* SiGe3C6 (Cm): PBEsol ΔE_mix vs. Cm Si2C3 and Cm Ge2C3 6.455 meV per atom